Relaxed structures from a DFT study of SiH4 adsorbed on Co/Si-terminated CoSi(100) precovered with 3.2 Me-amd per nm²

They can include metastable forms and reference structures, such as a clean host or a free molecule. Learned potentials proposed many of the starting structures, and made any amorphous part.

A slab (C20Co64H49N10Si65), relaxed in rev-vdW-DF2 with the first 64 atoms held:
208
Lattice="12.4992 0 0 0 12.4992 0 0 0 30" pbc="T T F"
Co 0 2.219 6
Co 6.25 2.219 6
Co 3.125 5.344 6
Co 9.374 5.344 6
Co 0 8.469 6
Co 6.25 8.469 6
Co 3.125 11.594 6
Co 9.374 11.594 6
Si 0.983 0 6.055
Si 7.232 0 6.055
Si 4.107 3.125 6.055
Si 10.357 3.125 6.055
Si 0.983 6.25 6.055
Si 7.232 6.25 6.055
Si 4.107 9.374 6.055
Si 10.357 9.374 6.055
Si 4.687 0.58 6.874
Si 10.937 0.58 6.874
Co 2.468 1.562 6.929
Co 8.718 1.562 6.929
Si 1.562 3.704 6.874
Si 7.812 3.704 6.874
Co 5.593 4.687 6.929
Co 11.842 4.687 6.929
Si 4.687 6.829 6.874
Si 10.937 6.829 6.874
Co 2.468 7.812 6.929
Co 8.718 7.812 6.929
Si 1.562 9.954 6.874
Si 7.812 9.954 6.874
Co 5.593 10.937 6.929
Co 11.842 10.937 6.929
Co 4.687 2.468 8.21
Co 10.937 2.468 8.21
Co 1.562 5.593 8.21
Co 7.812 5.593 8.21
Co 4.687 8.718 8.21
Co 10.937 8.718 8.21
Co 1.562 11.842 8.21
Co 7.812 11.842 8.21
Si 0.58 1.562 8.264
Si 6.829 1.562 8.264
Si 3.704 4.687 8.264
Si 9.954 4.687 8.264
Si 0.58 7.812 8.264
Si 6.829 7.812 8.264
Si 3.704 10.937 8.264
Si 9.954 10.937 8.264
Co 5.344 0 9.139
Co 11.594 0 9.139
Si 3.125 0.983 9.084
Si 9.374 0.983 9.084
Co 2.219 3.125 9.139
Co 8.469 3.125 9.139
Si 0 4.107 9.084
Si 6.25 4.107 9.084
Co 5.344 6.25 9.139
Co 11.594 6.25 9.139
Si 3.125 7.232 9.084
Si 9.374 7.232 9.084
Co 2.219 9.374 9.139
Co 8.469 9.374 9.139
Si 0 10.357 9.084
Si 6.25 10.357 9.084
Co 0.015 2.225 10.423
Co 6.272 2.216 10.419
Co 3.137 5.335 10.416
Co 9.388 5.344 10.427
Co 0.01 8.473 10.424
Co 6.264 8.475 10.423
Co 3.141 11.607 10.418
Co 9.394 11.607 10.423
Si 4.11 3.104 10.486
Si 10.357 3.112 10.495
Si 0.978 6.245 10.471
Si 7.241 6.243 10.489
Si 4.109 9.382 10.484
Si 10.358 9.371 10.499
Si 0.982 12.493 10.497
Si 7.236 12.497 10.501
Si 4.706 0.558 11.322
Si 10.961 0.556 11.335
Si 1.595 3.681 11.31
Si 7.837 3.691 11.328
Co 5.607 4.655 11.283
Co 11.839 4.676 11.327
Si 4.695 6.812 11.29
Si 10.952 6.805 11.335
Co 2.479 7.768 11.289
Co 8.739 7.765 11.328
Si 1.563 9.921 11.296
Si 7.814 9.94 11.285
Co 5.605 10.918 11.348
Co 2.481 1.534 11.355
Co 8.734 1.541 11.357
Co 11.856 10.915 11.35
Co 4.725 2.464 12.595
Co 10.968 2.459 12.61
Co 1.594 5.61 12.57
Co 7.857 5.623 12.611
Co 4.724 8.717 12.572
Co 10.968 8.703 12.596
Co 1.609 11.798 12.584
Co 7.859 11.822 12.598
Si 0.614 1.518 12.805
Si 6.854 1.53 12.797
Si 3.722 4.666 12.78
Si 9.948 4.657 12.817
Si 0.575 7.783 12.827
Si 6.847 7.812 12.822
Si 3.735 10.927 12.831
Si 10.002 10.939 12.84
Co 8.48 9.335 13.329
Si 0.109 4.003 13.4
Si 6.306 4.073 13.419
Co 5.33 6.19 13.403
Si 3.215 7.17 13.438
Co 2.246 9.284 13.363
Co 8.464 3.025 13.527
Co 2.256 3.052 13.499
Co 5.394 12.415 13.473
Co 11.663 12.402 13.502
Si 3.175 0.885 13.599
Si 9.448 0.896 13.619
Co 11.608 6.085 13.553
Si 9.505 7.207 13.615
Si 0.089 10.268 13.628
Si 6.313 10.272 13.616
N 9.058 0.71 15.433
N 2.735 0.768 15.416
H 11.449 2.012 15.44
N 2.636 3.069 15.429
H 5.532 8.102 15.436
N 5.863 10.168 15.426
H 2.572 11.189 15.381
H 9.509 11.169 15.4
N 5.638 12.458 15.401
N 11.916 12.472 15.431
H 5.007 1.944 15.486
N 8.571 2.964 15.465
H 2.936 5.14 15.484
N 11.483 6.119 15.483
N 9.416 7.13 15.463
H 0.256 8.172 15.528
H 7.777 8.392 15.461
N 12.356 10.208 15.471
H 8.25 5.016 15.594
H 1.014 5.758 15.653
H 6.677 1.706 15.922
C 5.68 1.269 16.03
C 11.87 1.26 16.12
C 8.767 1.831 16.127
C 2.706 1.93 16.103
C 3.036 4.274 16.147
C 10.432 6.559 16.147
C 5.399 8.964 16.104
C 5.792 11.352 16.099
C 12.155 11.374 16.129
C 9.101 11.916 16.095
C 2.673 12 16.12
C 8.18 4.134 16.237
C 0.109 5.6 16.246
C 8.339 7.784 16.186
C 0.211 9.016 16.225
H 4.315 9.024 16.32
H 0.386 1.595 16.385
H 4.103 4.225 16.441
H 0.015 4.509 16.416
H 8.092 11.581 16.371
H 7.125 4.057 16.578
H 7.634 7.064 16.642
H 1.199 9.105 16.716
H 3.568 11.808 16.726
H 1.801 11.967 16.779
H 11.26 1.243 17.037
H 8.716 8.467 16.968
H 5.936 8.767 17.047
H 11.957 8.784 16.995
H 9.732 11.922 16.994
H 5.401 1.259 17.094
H 8.816 4.286 17.125
H 2.439 4.455 17.057
H 0.244 6.104 17.218
C 8.649 1.798 17.632
C 2.788 1.942 17.612
C 5.904 11.299 17.608
C 12.186 11.335 17.642
C 10.333 6.429 17.65
H 3.698 2.466 17.941
H 6.728 10.63 17.901
H 8.628 0.78 18.03
H 2.799 0.936 18.041
H 7.738 2.316 17.967
H 1.933 2.493 18.038
H 10.756 5.471 17.982
H 9.292 6.479 17.982
H 0.561 10.785 18.015
H 11.298 10.8 18.02
H 6.094 12.282 18.05
H 9.501 2.328 18.093
H 4.988 10.89 18.064
H 12.197 12.335 18.086
H 10.887 7.23 18.169
H 7.05 6.317 19.501
H 8.015 4.186 20.159
Si 7.662 5.556 20.629
H 8.895 6.255 21.088
H 6.692 5.463 21.755
